Simulation summary

Q: What does PBEsol give for a neutral H interstitial in ScZr4 (C2/m) (30-atom cell)?
A: The density of states within about 0.4 eV of the Fermi level is 1.352 states/eV per atom.

Q: What does HSE06 give for Ti4C3O (Cmmm)?
A: The density of states within about 0.4 eV of the Fermi level is 0.241 states/eV per atom.

Task: estimate the HSE03 result for Sc2CoGa intermetallic (P4/mmm).
Answer: density of states within about 0.4 eV of the Fermi level 0.376 states/eV per atom, spin polarisation near the Fermi level 19.30 % and largest spin moment on one atom 1.739 μB

Q: What does r2SCAN give for ordered MoAs0.25P1.75 (P1)?
A: The density of states within about 0.4 eV of the Fermi level is 0.167 states/eV per atom and the energy of mixing from MoP2 and MoAs2 in the Cmc21 structure is -0.130 meV/atom.

Task: estimate the optPBE-vdW result for Bi at the Sb position (Bi_Sb) in AuInSb (gold indium antimonide) (F-43m) (on 1 of 8 sublattice sites).
Answer: density of states within about 0.4 eV of the Fermi level 0.558 states/eV per atom

Task: estimate the r2SCAN result for the neutral As self-interstitial (As_i) in Sc5As3 (scandium arsenide) (P63/mcm) (32-atom supercell).
Answer: density of states within about 0.4 eV of the Fermi level 0.705 states/eV per atom

Q: What does HSE06 give for a neutral Pd interstitial in IrPd3Ni4Si8 (Cm) (32-atom cell)?
A: The density of states within about 0.4 eV of the Fermi level is 0.213 states/eV per atom.

Q: What does HSE06 give for Ti3Nb2Ru5 intermetallic (P-1)?
A: The density of states within about 0.4 eV of the Fermi level is 0.460 states/eV per atom.

Q: What does PBEsol give for VFeSb (P63/mmc)?
A: The density of states within about 0.4 eV of the Fermi level is 1.388 states/eV per atom and the largest spin moment on one atom is 0.000 μB.

Q: What does PBEsol give for Ag at the Mg position (Ag_Mg) in MgRhZn intermetallic (I4mm) (on 1 of 9 sublattice sites)?
A: The density of states within about 0.4 eV of the Fermi level is 0.308 states/eV per atom.

Q: What does SG4 give for Ta4Mo2Zn3Ga (Amm2)?
A: The density of states within about 0.4 eV of the Fermi level is 0.449 states/eV per atom.

Task: estimate the HSE06 result for a neutral vacant S site (Va_S) (next to 1 Cr, 1 Mg and 2 Mn) in Mg2CrMn3S8 (magnesium chromium manganese sulfide) (R-3m) (28-atom supercell).
Answer: density of states within about 0.4 eV of the Fermi level 0.187 states/eV per atom, spin polarisation near the Fermi level 93.91 %, net spin moment of the cell 30 μB and largest spin moment on one atom 4.083 μB

Q: What does r2SCAN give for a neutral vacant vanadium site (Va_V) (next to 4 Ru and 4 V) in V3Ru intermetallic (Fm-3m) (32-atom supercell)?
A: The density of states within about 0.4 eV of the Fermi level is 0.823 states/eV per atom.

Task: estimate the PBEsol result for Ta at the Ti position (Ta_Ti) in TiAl2 intermetallic (I41/amd) (on 1 of 8 sublattice sites).
Answer: density of states within about 0.4 eV of the Fermi level 0.465 states/eV per atom

Task: estimate the PBEsol result for CSn3 (Pmmn).
Answer: density of states within about 0.4 eV of the Fermi level 0.370 states/eV per atom

Q: What does r2SCAN give for a neutral H interstitial in Y3PtPd2In3 (P31m) (27-atom cell)?
A: The density of states within about 0.4 eV of the Fermi level is 0.568 states/eV per atom.